| crystal | system | theory | remark | reaction energy ΔE$_r$ per molecule inserted into the monolayer (from 2.29 to 4.58 molecules/nm², negative if downhill) [eV] |
|---|---|---|---|---|
| (-111) face of bare monoclinic HfO$_2$ | ordered monolayer of the thiol C11H24OS (R-SH → RS* + H*, R = 11-hydroxyundecyl, H* on a surface anion) | r2SCAN+rVV10 on rev-vdW-DF2 geometries | not checked against measurements; a small difference, which magnifies errors; at one density or more, protons moved, so the layer isn't quite the equation's product | -1.9 |